* CHC(CF3)O(ads) → CC(CF3)O(ads) + H(ads) on the Rh(100) surface: harmonic transition-state theory on optB88-vdW//rev-vdW-DF2 (remark: the same calculation in rev-vdW-DF2 missed its lab check on barriers) log10 of the forward rate constant in s⁻¹ (200 °C) 4.7, log10 of the forward rate constant in s⁻¹ (300 °C) 6.2, log10 of the forward rate constant in s⁻¹ (400 °C) 7.4, log10 of the backward rate constant in s⁻¹ (300 °C, per site at unit coverages) 7.2
* reaction Ru(chd)(CO)3* → Ru(chd)(CO)2* + CO* on Ru(10-15) precovered with 5.9 CO per nm², 1.69 nm² cell, chd: 1,3-cyclohexadiene: harmonic transition-state theory on RPBE//rev-vdW-DF2 (remark: may be too fast, as any rise to the separated fragments isn't counted) log10 of the forward rate constant in s⁻¹ (200 °C) 11.4, log10 of the forward rate constant in s⁻¹ (300 °C) 11.7, log10 of the forward rate constant in s⁻¹ (400 °C) 11.9
* surface reaction MoBr4(ads) + H(ads) → MoBr3(ads) + HBr(ads) on Mo/N-terminated β-Mo2N(001): harmonic transition-state theory on RPBE//rev-vdW-DF2 (remark: the program warned about an electronic state; close to its periodic image, so may depend on the cell's size; a much lower path may exist; the path's real top is probably higher; probably too high; only an estimate, as no saddle converged; a reactant or product has no intact minimum) log10 of the forward rate constant in s⁻¹ (200 °C, per site at unit coverages) -15.3, log10 of the forward rate constant in s⁻¹ (300 °C, per site at unit coverages) -10.0, log10 of the forward rate constant in s⁻¹ (400 °C, per site at unit coverages) -6.2
* reaction Ir(MeCp)(cod)* → Ir(MeCp)* + cod* on Ir(211) precovered with 1.1 (MeCp) per nm², 1.82 nm² cell, cod: 1,5-cyclooctadiene: harmonic transition-state theory on rev-vdW-DF2 (remark: this method missed its lab check on clean surfaces' barriers; an adsorbate's ring lies on the surface, and has nearly left its metal; DFT didn't follow the whole path; may be too fast, as any rise to the separated fragments isn't counted) log10 of the forward rate constant in s⁻¹ (200 °C) 5.6, log10 of the forward rate constant in s⁻¹ (300 °C) 7.0, log10 of the forward rate constant in s⁻¹ (400 °C) 7.9
* H2_ads → 2 H_ads on Mo(110) (preadsorbed acac, 1.7 nm⁻²), 1.75 nm² cell, acac: acetylacetonate: harmonic transition-state theory on optB88-vdW//rev-vdW-DF2 (remark: the same calculation in rev-vdW-DF2 missed its lab check on clean surfaces' barriers; the search may have missed a lower arrangement of the layer) log10 of the forward rate constant in s⁻¹ (200 °C) 12.6, log10 of the forward rate constant in s⁻¹ (300 °C) 12.7, log10 of the forward rate constant in s⁻¹ (400 °C) 12.8, log10 of the backward rate constant in s⁻¹ (300 °C, per site at unit coverages) 3.3, log10 of the reaction probability per collision from the gas (300 °C, if the layer doesn't block it) 0.0
* SiH3F* → SiH3* + F* on Si-terminated HfSi(210) (b < c < a): harmonic transition-state theory on rev-vdW-DF2 (remark: this method missed its lab check on barriers) log10 of the forward rate constant in s⁻¹ (200 °C) 7.7, log10 of the forward rate constant in s⁻¹ (300 °C) 8.6, log10 of the forward rate constant in s⁻¹ (400 °C) 9.2, log10 of the backward rate constant in s⁻¹ (300 °C, per site at unit coverages) 5.6, log10 of the reaction probability per collision from the gas (300 °C) 0.0
* the reaction SiF* + H* → HF* + Si* on Co/Si-terminated CoSi2(110): harmonic transition-state theory on r²SCAN+rVV10//rev-vdW-DF2 (remark: the same calculation in rev-vdW-DF2 missed its lab check on barriers) log10 of the forward rate constant in s⁻¹ (200 °C, per site at unit coverages) -13.6, log10 of the forward rate constant in s⁻¹ (300 °C, per site at unit coverages) -8.9, log10 of the forward rate constant in s⁻¹ (400 °C, per site at unit coverages) -5.6, log10 of the backward rate constant in s⁻¹ (300 °C, per site at unit coverages) 8.4
* the reaction CH3NH2* → CH3* + NH2* on Al/Cu-terminated η2-CuAl(001) (axes b < c < a): harmonic transition-state theory on optB88-vdW//rev-vdW-DF2 (remark: the same calculation in rev-vdW-DF2 missed its lab check on barriers) log10 of the forward rate constant in s⁻¹ (200 °C) -4.9, log10 of the forward rate constant in s⁻¹ (300 °C) -1.7, log10 of the forward rate constant in s⁻¹ (400 °C) 0.5, log10 of the backward rate constant in s⁻¹ (300 °C, per site at unit coverages) -12.6, log10 of the reaction probability per collision from the gas (300 °C) -6.8
* the reaction MoOCl4* → MoOCl3* + Cl* on Si-terminated tetragonal MoSi2(112) precovered with 6.5 Cl per nm², 1.24 nm² cell: harmonic transition-state theory on RPBE//rev-vdW-DF2 (remark: the surface itself rearranges; the layer rearranges into a higher form than its reference, and a lower one may exist; an adsorbed state may be short-lived; the saddle has no imaginary mode on a rigid slab; may include a further rebuilding of the surface; may be too fast, as any rise to the separated fragments isn't counted; the reactant is unbound in this method, so this means little) log10 of the forward rate constant in s⁻¹ (200 °C) -14.2, log10 of the forward rate constant in s⁻¹ (300 °C) -9.9, log10 of the forward rate constant in s⁻¹ (400 °C) -7.0
* reaction Ti(CH3)2Cp2* → Ti(CH2)(CH3)Cp2* + H* on Si/Ti-terminated Ti5Si3(0001): harmonic transition-state theory on rev-vdW-DF2 (remark: this method missed its lab check on barriers; the program warned about an electronic state; only an estimate, as no saddle converged) log10 of the forward rate constant in s⁻¹ (200 °C) 9.0, log10 of the forward rate constant in s⁻¹ (300 °C) 9.7, log10 of the forward rate constant in s⁻¹ (400 °C) 10.2, log10 of the reaction probability per collision from the gas (300 °C) 0.0
* reaction NiCp(NO)* → Ni(NO)* + (Cp)* on Al/Ni-terminated NiAl(110) precovered with 12.8 Al per nm², surface cell area 0.94 nm²: harmonic transition-state theory on rev-vdW-DF2 (remark: this method missed its lab check on clean surfaces' barriers; the surface itself rearranges; may be too fast, as any rise to the separated fragments isn't counted) log10 of the forward rate constant in s⁻¹ (200 °C) 12.6, log10 of the forward rate constant in s⁻¹ (300 °C) 12.6, log10 of the forward rate constant in s⁻¹ (400 °C) 12.6, log10 of the reaction probability per collision from the gas (300 °C) 0.0
* reaction NiCp(NO)* → Ni(Cp)* + NO* on Ni/Si-terminated NiSi(111) precovered with 7.8 Ni per nm², surface cell area 1.16 nm²: harmonic transition-state theory on rev-vdW-DF2 (remark: this method missed its lab check on clean surfaces' barriers; may be too fast, as any rise to the separated fragments isn't counted) log10 of the forward rate constant in s⁻¹ (200 °C) 8.1, log10 of the forward rate constant in s⁻¹ (300 °C) 8.9, log10 of the forward rate constant in s⁻¹ (400 °C) 9.4, log10 of the reaction probability per collision from the gas (300 °C) 0.0
* decomposition of adsorbed Co(CO)3(NO) to adsorbed Co(CO)2(NO) and CO over Al/Co-terminated CoAl(110) with 17.6 preadsorbed cobalt atoms per square nanometer, surface cell area 0.91 nm²: harmonic transition-state theory on RPBE//rev-vdW-DF2 (remark: may include the slab's own magnetism; it may split as it lands; only an estimate, as no saddle converged; may be too fast, as any rise to the separated fragments isn't counted; further bonds break past the saddle) log10 of the forward rate constant in s⁻¹ (200 °C) 7.2, log10 of the forward rate constant in s⁻¹ (300 °C) 8.2, log10 of the forward rate constant in s⁻¹ (400 °C) 8.9
* TaI5(ads) → TaI4(ads) + I(ads) on TaSi2(10-12) (Si termination, Si precoverage 11.8 nm⁻²), surface cell area 1.53 nm²: harmonic transition-state theory on rev-vdW-DF2 (remark: this method missed its lab check on clean surfaces' barriers; an adsorbed state may be short-lived; the saddle has no imaginary mode on a rigid slab; may be too fast, as any rise to the separated fragments isn't counted) log10 of the forward rate constant in s⁻¹ (200 °C) 11.9, log10 of the forward rate constant in s⁻¹ (300 °C) 12.0, log10 of the forward rate constant in s⁻¹ (400 °C) 12.1
* elementary step CH2C* → CH2* + C* on the Al/Cu-terminated (101) surface of θ-CuAl2: harmonic transition-state theory on r²SCAN+rVV10//rev-vdW-DF2 (remark: the same calculation in rev-vdW-DF2 missed its lab check on barriers; the surface itself rearranges) log10 of the forward rate constant in s⁻¹ (200 °C) -3.9, log10 of the forward rate constant in s⁻¹ (300 °C) -0.9, log10 of the forward rate constant in s⁻¹ (400 °C) 1.2, log10 of the backward rate constant in s⁻¹ (300 °C, per site at unit coverages) 1.6
* the reaction CHCCHCHC* → CCHCHC* + CH* on Pt(111): harmonic transition-state theory on r²SCAN+rVV10//rev-vdW-DF2 (remark: the same calculation in rev-vdW-DF2 missed its lab check on barriers; the saddle has no imaginary mode on a rigid slab) log10 of the forward rate constant in s⁻¹ (200 °C) -0.1, log10 of the forward rate constant in s⁻¹ (300 °C) 2.2, log10 of the forward rate constant in s⁻¹ (400 °C) 3.8, log10 of the backward rate constant in s⁻¹ (300 °C, per site at unit coverages) -3.6
* the reaction AlHF2* → AlF2* + H* on Al/Ru-terminated RuAl(110): harmonic transition-state theory on r²SCAN+rVV10//rev-vdW-DF2 (remark: the same calculation in rev-vdW-DF2 missed its lab check on barriers; the slab's lower magnetic state isn't used) log10 of the forward rate constant in s⁻¹ (200 °C) 11.6, log10 of the forward rate constant in s⁻¹ (300 °C) 11.9, log10 of the forward rate constant in s⁻¹ (400 °C) 12.2, log10 of the reaction probability per collision from the gas (300 °C) 0.0
* F atom transfer from adsorbed SiF3N(CH3)2 to the Si-terminated Mo5Si3(110) surface, leaving SiF2N(CH3)2*: harmonic transition-state theory on r²SCAN+rVV10//rev-vdW-DF2 (remark: the same calculation in rev-vdW-DF2 missed its lab check on barriers) log10 of the forward rate constant in s⁻¹ (200 °C) 2.2, log10 of the forward rate constant in s⁻¹ (300 °C) 3.6, log10 of the forward rate constant in s⁻¹ (400 °C) 4.6, log10 of the backward rate constant in s⁻¹ (300 °C, per site at unit coverages) 0.2, log10 of the reaction probability per collision from the gas (300 °C) -8.7
* reaction CH3Br* → CH3* + Br* on Si-terminated ZrSi2(021) (axes c < a < b): harmonic transition-state theory on RPBE//rev-vdW-DF2 log10 of the forward rate constant in s⁻¹ (200 °C) 3.8, log10 of the forward rate constant in s⁻¹ (300 °C) 5.4, log10 of the forward rate constant in s⁻¹ (400 °C) 6.5, log10 of the backward rate constant in s⁻¹ (300 °C, per site at unit coverages) -12.4, log10 of the reaction probability per collision from the gas (300 °C) -10.3
* reaction Si3H8* → SiH3SiHSiH3* + H* on Si-terminated C54-TiSi2(111) precovered with 3.9 (Cp) per nm², surface cell area 1.82 nm²: harmonic transition-state theory on r²SCAN+rVV10//rev-vdW-DF2 (remark: the same calculation in rev-vdW-DF2 missed its lab check on clean surfaces' barriers; it may split as it lands; the layer has a lower arrangement that the search missed; the surface itself rearranges; the layer rearranges into a higher form than its reference, and a lower one may exist; the barrier may be too low, as DFT didn't follow the whole path) log10 of the forward rate constant in s⁻¹ (200 °C) -11.3, log10 of the forward rate constant in s⁻¹ (300 °C) -7.4, log10 of the forward rate constant in s⁻¹ (400 °C) -4.6
* the reaction Zr(cyclo[CCHCHCHCH])(CH3)2(Cp)* → Zr(CH3)2(Cp)* + cyclo[CCHCHCHCH]* on Al-terminated D023-ZrAl3(110): harmonic transition-state theory on r²SCAN+rVV10//rev-vdW-DF2 (remark: the same calculation in rev-vdW-DF2 missed its lab check on barriers; no saddle was found on the path) log10 of the forward rate constant in s⁻¹ (200 °C) 11.1, log10 of the forward rate constant in s⁻¹ (300 °C) 11.5, log10 of the forward rate constant in s⁻¹ (400 °C) 11.7, log10 of the backward rate constant in s⁻¹ (300 °C, per site at unit coverages) 10.5
* reaction HfH(cyclo[CCHCHCHCH])Cp(NH)* → Hf(cyclo[CCHCHCHCH])Cp(NH)* + H* on Hf/N-terminated HfN(100): harmonic transition-state theory on rev-vdW-DF2 (remark: this method missed its lab check on barriers) log10 of the forward rate constant in s⁻¹ (200 °C) 6.4, log10 of the forward rate constant in s⁻¹ (300 °C) 7.5, log10 of the forward rate constant in s⁻¹ (400 °C) 8.3, log10 of the backward rate constant in s⁻¹ (300 °C, per site at unit coverages) 10.4
* the reaction Co(CO)3(NO)* → Co(CO)2(NO)* + CO* on Co/Si-terminated CoSi(100) precovered with 6.8 Cl per nm², 1.17 nm² cell: harmonic transition-state theory on RPBE//rev-vdW-DF2 (remark: the surface itself rearranges; a bond is so stretched that an adsorbate may be little more than its pieces; the layer rearranges into a higher form than its reference, and a lower one may exist; may be too fast, as any rise to the separated fragments isn't counted; the reactant is unbound in this method, so this means little) log10 of the forward rate constant in s⁻¹ (200 °C) 3.4, log10 of the forward rate constant in s⁻¹ (300 °C) 5.3, log10 of the forward rate constant in s⁻¹ (400 °C) 6.7
* dissociation of adsorbed H2O into adsorbed OH and H on AlCl-precovered Al/Rh-terminated RhAl(110) (3.0 AlCl/nm²), surface cell area 1.01 nm²: harmonic transition-state theory on r²SCAN+rVV10//rev-vdW-DF2 (remark: the same calculation in rev-vdW-DF2 missed its lab check on clean surfaces' barriers; the search may have missed a lower arrangement of the layer) log10 of the forward rate constant in s⁻¹ (200 °C) 7.1, log10 of the forward rate constant in s⁻¹ (300 °C) 8.0, log10 of the forward rate constant in s⁻¹ (400 °C) 8.7, log10 of the backward rate constant in s⁻¹ (300 °C, per site at unit coverages) 1.7